Simulation summary

compound	symmetry	system	theory	remark	substitution energy [eV]
thortveitite-type indium digermanate	-	point defect Cr$_\text{Ge}$, 1 out of 8	HSE	doubtful: it includes the strain energy of another functional's geometry	-0.3
MgInGaO4	Imma	Ge substituting for In, 1 in 4	GGA-PBEsol	-	0.7
LiLa$_{2}$FeO$_{6}$	R-3, no. 148	point defect In$_\text{Li}$, 1 out of 4	vdW-DF	not the ground state; doubtful: it includes the strain energy of another functional's geometry	1.6
HfTiS$_{2}$Se$_{2}$	C2/m, no. 12	point defect N$_\text{S}$, 1 out of 12	PET-MAD-S 1.6+D3(BJ) (machine-learned potential)	-	1.0
Ge$_{4}$SSe$_{3}$	Pc, no. 7	point defect Cl$_\text{Se}$ (site 2 of 3), 1 out of 12	PET-MAD-S 1.6 (machine-learned potential)	doubtful: it includes the strain energy of another functional's geometry	0.0
Y$_{2}$IrRh	Fm-3m, no. 225	point defect Au$_\text{Ir}$, 1 out of 8	GGA-PBEsol	-	-0.1
barium diazide	P2$_{1}$/m, no. 11	point defect As$_\text{N}$ (site 5 of 6), 1 out of 48	r2SCAN+rVV10	-	3.1
CaPt2O4	P42/mmc	Sb substituting for Pt, 1 in 8	r2SCAN+rVV10	-	-2.2